Calculated properties

According to SCAN, CsVMo2O8 [P-3m1] has a formation energy from the elements of -2.4 eV/atom.
At the PBE level, Cu2ScAlO4 [P-1] (on the lattice of Cu2InAlO4) shows a Hill-averaged shear modulus GH of 56.97 GPa, a Young's modulus (Voigt–Reuss–Hill average) of 147.8 GPa, a Poisson's ratio from the Hill-averaged bulk and shear moduli of 0.298, a vL (polycrystal) of 6.660 km s⁻¹ and a transverse wave speed cT in a polycrystalline solid of 3.575 km s⁻¹.
At the AM05 level, LiHS [Pmc21] shows a computed lowest direct bandgap of 3.395 eV.
At the SevenNet-l3i5 (machine-learned potential) level, Zn2Mn2SeTe3 [P3m1] (remark: without LO-TO splitting) shows a maximum zone-center phonon frequency (no LO-TO splitting) of 154 cm^-1.
According to PET-MAD-S 1.6 (machine-learned potential), TaWMoAs3 [Amm2] (remark: without LO-TO splitting) has a maximum zone-center phonon frequency (no LO-TO splitting) of 275 cm^-1.
At the Tersoff (force field) level, wurtzite ZnO [P63mc] (+2% uniaxial strain along [11-20]) shows a lowest Γ-point phonon frequency excluding acoustic modes (imaginary reported as negative) of 142.0 cm^-1.
According to Buckingham (force field), TiO2 (titanium dioxide) [P3221] ((0001) plane strained biaxially by +1.6%) (remark: without LO-TO splitting) has a maximum zone-center phonon frequency (no LO-TO splitting) of 912 cm^-1. When unstrained TiO2 (rutile, P42/mnm) is measured, the highest zone-centre phonon is 826 cm⁻¹ (B2g, highest Raman-active mode).
According to LDA, ZrSiC2 [Cm] has a computed electronic band gap of 0.3 eV.